First-principles data

- the reaction SiH2I* → SiHI* + H* on Si-terminated tetragonal WSi2(112): harmonic transition-state theory on RPBE//rev-vdW-DF2 log10 of the forward rate constant in s⁻¹ (200 °C) 6.5, log10 of the forward rate constant in s⁻¹ (300 °C) 7.5, log10 of the forward rate constant in s⁻¹ (400 °C) 8.1, log10 of the backward rate constant in s⁻¹ (300 °C, per site at unit coverages) 5.1
- loss of one Cl atom from adsorbed BH2Cl to the Rh(111) surface, leaving BH2* and Cl*: harmonic transition-state theory on r2SCAN+rVV10//rev-vdW-DF2 (remark: the same calculation in rev-vdW-DF2 missed its lab check on barriers; the slab's lower magnetic state isn't used) log10 of the forward rate constant in s⁻¹ (200 °C) 7.9, log10 of the forward rate constant in s⁻¹ (300 °C) 8.7, log10 of the forward rate constant in s⁻¹ (400 °C) 9.3, log10 of the backward rate constant in s⁻¹ (300 °C, per site at unit coverages) 4.9, log10 of the reaction probability per collision from the gas (300 °C) 0.0
- dissociation of adsorbed CH3CHCH into adsorbed CH3CCH and an adsorbed H atom on Ni-terminated δ-Ni2Si(100) (axes b < a < c): harmonic transition-state theory on optB88-vdW//rev-vdW-DF2 (remark: the same calculation in rev-vdW-DF2 missed its lab check on barriers) log10 of the forward rate constant in s⁻¹ (200 °C) 2.1, log10 of the forward rate constant in s⁻¹ (300 °C) 4.0, log10 of the forward rate constant in s⁻¹ (400 °C) 5.3, log10 of the backward rate constant in s⁻¹ (300 °C, per site at unit coverages) 6.8
- elementary step HCl* → Cl* + H* over the silicon-terminated (112) facet of tetragonal MoSi2 with fluorine preadsorbed at 9.7 atoms nm⁻², slab area 1.24 × 10⁻¹⁴ cm² per cell: harmonic transition-state theory on rev-vdW-DF2 (remark: this method missed its lab check on clean surfaces' barriers; the surface itself rearranges; may include a further rebuilding of the surface) log10 of the forward rate constant in s⁻¹ (200 °C) 6.7, log10 of the forward rate constant in s⁻¹ (300 °C) 7.5, log10 of the forward rate constant in s⁻¹ (400 °C) 8.2